DFT (PBE) gives Pd_Ag (site 2 of 2) in Ag₃Cu₃Sn₂ (space group Pmm2, No. 25) (under -0.75% of biaxial strain in the (100) plane (on the ordered crystal's own axes), 1 in 12) a density of states within about 0.4 eV of the Fermi level of 0.261 states/eV per atom.
DFT-LDA predicts that Ge_Si (next to 3 Co, 1 Ni and 6 Si) in Co₂NiSi₆ (space group P3̄m1, No. 164) (16.7% Ge) has a density of states within about 0.4 eV of the Fermi level of 0.241 states/eV per atom.
PW91 predicts that IrCo (space group R3̄m, No. 166) (under -1.5% of biaxial strain in the (0001) plane ({111} on the underlying cubic axes)) (remark: not the ground state) has a density of states within about 0.4 eV of the Fermi level of 1.349 states/eV per atom, a spin polarisation near the Fermi level of -15.84 % and a largest spin moment on one atom of 1.552 μB.
DFT (r2SCAN) predicts that HfZrTi2N4 (space group Pmmm) has a density of states within about 0.4 eV of the Fermi level of 0.388 states/eV per atom.
DFT (r2SCAN) gives ordered PtGe₀.₂₅Si₀.₇₅ (space group Pm, No. 6) a density of states within about 0.4 eV of the Fermi level of 0.248 states/eV per atom.
DFT (PBEsol) gives neutral V_Pt (site 2 of 2) in Pt₂Ni₂GeSi₃ (space group Pm, No. 6) (32-atom cell) a density of states within about 0.4 eV of the Fermi level of 0.282 states/eV per atom.
DFT-LDA gives IrO₂ (space group P4₂/mnm, No. 136) a density of states within about 0.4 eV of the Fermi level of 0.468 states/eV per atom.
DFT (PBE) gives Pt₄Au (space group C2/m, No. 12) (remark: doubtful) a density of states within about 0.4 eV of the Fermi level of 1.259 states/eV per atom.